{"compound": "monoclinic Cr₃Se₄", "space_group": "No. 12", "method": "DFT (PBE)", "theoretical bandgap energy [eV]": 0.00}
{"compound": "InAgTe₂", "space_group": "No. 156", "method": "DFT (r2SCAN)", "N(E_F) [states/eV per atom]": 0.118}
{"compound": "P2FeGaO6", "space_group": "R3m", "method": "DFT (PBEsol)", "ΔH_f [eV atom⁻¹]": -1.55}
{"compound": "Ca4PSbO", "space_group": "Cmcm", "system": "Amm2 order with 78% unlike pairs", "method": "MACE-MPA-0 (machine-learned potential)", "polycrystalline shear modulus in the Voigt-Reuss-Hill approximation [GPa]": 33.49, "Young's modulus (Voigt–Reuss–Hill average) [GPa]": 81.94, "ω_max(Γ) of the simulation cell [cm⁻¹]": 406.5, "energy per atom referenced to the I4mm atomic arrangement [meV/atom]": 18.17}
{"compound": "WSr₂TeO₈", "space_group": "No. 82", "method": "LAK", "remark": "doubtful", "hole eff. mass (directional harmonic avg.) [m_0]": 3.570}
{"compound": "Ni₂Ru₃CoSi₃", "space_group": "No. 156", "system": "keeping the CoPt₃Ni₂Si₃ lattice", "method": "DFT (PBE)", "magnetic moment [μ_B/atom]": 0.34}
{"compound": "GaAlSb2", "space_group": "R3m", "method": "PBE+D3", "theoretical minimum direct band gap [eV]": 0.240}
{"compound": "Ni₇Co₂Fe₂Mn", "space_group": "No. 47", "method": "DFT (PBE)", "V/N [Å³/atom]": 11.2}
{"compound": "Ag3In4", "space_group": "I4/mmm", "system": "+3% biaxial strain in the (001) plane, other dimensions held", "method": "PBE+D3(BJ)", "D(E) averaged from about 0.2 eV below to about 0.2 eV above E_F [states/eV per atom]": 0.332}
{"compound": "SiGe", "space_group": "C2/m", "system": "+1.5% biaxial strain in the (100) plane", "method": "DFT (PBE)", "theoretical bandgap energy [eV]": 0.39, "measured": "Si0.5Ge0.5 (alloy, amorphous): optical gap = 1.43 eV (film, hydrogenated a-Si,Ge:H, about 50 at.% Ge, magnetron sputtered, Tauc plot)"}
{"compound": "CaCuOS", "space_group": "Pmmm", "system": "at 20 GPa", "method": "DFT (PBEsol)", "theoretical bandgap energy [eV]": 0.00}
{"compound": "RhRu", "space_group": "No. 12", "method": "DFT (PBE)", "cell parameter a [Å]": 8.956, "lattice parameter b [Å]": 2.692, "c [Å]": 4.683, "calculated density [g/cc]": 12.18, "mean nearest-neighbour distance [Å]": 2.675, "lattice parameter β (conventional cell) [deg]": 99.84}